A magnesium–tin defect pair (MgHf–SnHf) in baddeleyite-type HfO2 (charge -1, spin 1/2, about C1 symmetry, nucleus: Hf with 7 O at 2.03 to 2.21 Å, 2.17 Å from the atom with the most spin) was studied in DD-PBE0 on HSE06 geometries (remark: this charge is never the stable one; the isotropic part lacks core polarization), where its ¹⁷⁷Hf Fermi contact hyperfine interaction equals -19.2 MHz and its ¹⁷⁷Hf dipolar HFC A_dip (A∥ = A_iso + 2A_dip) equals -0.83 MHz.